With rev-vdW-DF2, we obtain for Ru in place of one Si atom 2.7 Å below the Si-terminated hexagonal MoSi2(10-11) surface (remark: this method missed its lab check on pure metals) a ΔE_sub (Ru from Ru(s), Si to Si(s)) of 1.47 eV and an energy of segregation from the corresponding site 4.5 Å deep to this site (negative if favorable) of -0.63 eV.
With rev-vdW-DF2, we obtain for substitutional N at the Si site 5.0 Å below the Ni/Si-terminated NiSi(010) surface (b < a < c setting) (remark: this method missed its lab check on pure metals) a formation energy of substitutional N at the Si site relative to NH3(g) − 3/2 H2(g) and Si(s) of 3.72 eV.
Calculations on Ag substituting for one Cu atom at a depth of 3.6 Å in Cu(100) with RPBE on rescaled rev-vdW-DF2 geometries (remark: the same calculation in rev-vdW-DF2 missed its lab check on pure metals) yield a ΔE_sub (Ag from Ag(s), Cu to Cu(s)) of 0.42 eV and an energy of segregation from the corresponding site 5.4 Å deep to this site (negative if favorable) of 0.00 eV.
With BEEF-vdW on rescaled rev-vdW-DF2 geometries, we obtain for Pt substituting for one Rh atom 4.5 Å beneath the stepped Rh(211) surface (remark: the same calculation in rev-vdW-DF2 missed its lab check on pure metals) a ΔE_sub (Pt from Pt(s), Rh to Rh(s)) of -0.04 eV.